GAM run on RbGeH3 (space group P2_1/m) finished: formation enthalpy = -0.1 eV atom⁻¹
DFT-HSE06 run on NaCuF3 (space group Pnma), (001) surface, film thickness 5.4 Å finished: max. atomic spin moment m_s = 0.823 μ_B
HISS run on CdZn2S3 (space group R3m), (11-20) surface, film thickness 7.8 Å finished: calculated E_g (direct) = 3.764 eV
DFT-PBEsol run on CrPt4 (space group C2/m), Zn(Pt) center (site 1 of 2), site fraction 1/24 finished: electronic DOS in a window of about ±0.4 eV centered on the Fermi energy = 1.109 states/eV per atom, spin polarisation in the vicinity of the Fermi level = 1.11 %, total spin magnetic moment of the cell = 0.467 μ_B, max. atomic spin moment m_s = 2.302 μ_B
DFT-HSE06 run on Cs2PoCl2Br4 (space group I4/mmm), (101) surface, film thickness 18.8 Å finished: surface energy σ = 0.0 J m⁻²
EAM (force field) run on Ta2NiPd11Al2 (space group I4/mmm) finished: incompressibility = 154 GPa
DFT-PBEsol run on CaMgAu4In2 (space group C2/m) finished: cell parameter a = 8.205 Å, lattice parameter b = 4.742 Å, lattice constant c = 8.492 Å, ρ_calc = 11.44 g cm⁻³, average nearest-neighbor distance = 2.828 Å, mean bond length at the Au site for 11-fold coordination = 3.039 Å
DFT-HSE06 run on Na3SmBr6 (space group R-3), (11-20) surface, 3.7 Å film finished: max. atomic spin moment m_s = 4.962 μ_B
DFT-r2SCAN run on Ti2TaMo6 (space group C2/m), (010) surface, 6.6 Å film finished: average nearest-neighbor distance = 2.680 Å, film thickness (nucleus to nucleus) = 4.353 Å, minimum interatomic distance = 2.667 Å
DFT-PBEsol run on PdCoO2 delafossite, (11-20) surface, film thickness 7.0 Å finished: electronic DOS in a window of about ±0.2 eV centered on the Fermi energy = 0.520 states/eV per atom, spin polarisation in the vicinity of the Fermi level = -44.88 %, max. atomic spin moment m_s = 1.431 μ_B
DFT-PBEsol run on UAsS (space group P4/nmm), (100) surface, film thickness 5.7 Å finished: net spin moment = 0.7 μ_B/atom
DFT-HSE06 run on Mg6CdZnO8 (space group Cmmm) finished: calculated largest energy gap near the Fermi level = 3.524 eV, calculated energy of the lowest unoccupied state relative to the highest occupied state = 3.524 eV
DFT-r2SCAN run on cuprite (Cu2O), As(Cu) center, site fraction 1/16 finished: cell parameter a = 4.290 Å, mean distance between the dopant and its 2 nearest neighbours = 2.125 Å, relative change in volume per atom = 2.090 %
r2SCAN+rVV10 run on Rb2NiBr5 (space group I4mm), (100) surface, film thickness 14.9 Å (remark: doubtful: it includes the strain energy of another functional's geometry) finished: surface energy σ = 0.2 J m⁻²
PET-OMat-S (machine-learned potential) run on Ti11PbAu4 (space group I4_1/amd), distant dopant pair finished: pair association energy (negative favors association) = 0.213 eV
DFT-HSE06 run on Ag2HgSiSe4 (space group I-42m), (100) surface, film thickness 8.8 Å finished: ionization energy = 6.1 eV
PET-MAD-S 1.6 (machine-learned potential) run on Hf3Ta2C5 (space group C2/m), Hf(Ta)^{0} center, relative to the pure elements, supercell of 30 atoms finished: E_f = -0.8 eV
DFT (LDA) run on ZrTeS4 (space group C2/m), 2D sheet, layer count 5 finished: electron band mass = 0.17 m0
DFT-HSE06 run on ordered Hg0.5Zn0.5S (space group Pmn2_1), (010) surface, film thickness 8.0 Å finished: calculated E_g = 2.3 eV
DFT-HSE06 run on AgBi2S3F (space group P2_1/m), P(S) center (6-fold site), site fraction 1/12 (remark: doubtful: it includes the strain energy of another functional's geometry) finished: ΔE_sub = 1.9 eV
DFT-r2SCAN run on ZrSnS4 (space group P21), (100) surface, 18.7 Å film finished: EA = 5.9 eV
DFT-PBEsol run on Nb2CrRuN2 (space group P4mm), (110) surface, film thickness 4.3 Å finished: surface energy σ = 2.0 J m⁻²
HSE12s run on Pt4Ni3PdAu4Ga4 (space group I4mm) finished: calculated E_g = 0.0 eV
DFT-r2SCAN run on Ti5CuSb3 (space group P6_3/mcm), Ge(Sb) center, site fraction 1/12 finished: electronic DOS in a window of about ±0.4 eV centered on the Fermi energy = 0.696 states/eV per atom